When the hollandite-type KIr$_{4}$O$_{8}$ (1 0 0) surface [I4/m, no. 87] is calculated with GGA-PBEsol, the work function φ is 4.5 eV.